1. Hg3Sr (space group P63/mmc, no. 194): DFT-r2SCAN plasmonic quality factor −ε1/ε2 at 633 nm 0.65, R(633 nm) 57 %, light transmittance τv of a layer of thickness 10 nm under daylight illumination 38 %, reflectance difference between polarizations at 633 nm 21 points
2. Ti2Mo3S10 (space group Cm), wavelength: 633, thickness: 10: DFT-r2SCAN CIE 1976 colour parameter b* -3, CIELAB chroma C*ab 5, α_sol (flat surface) 68 %, light transmittance τv of a layer of thickness 10 nm under daylight illumination 44 %, hyperbolic window width ΔE 0.07 eV, reflectance difference between polarizations at 633 nm 17 points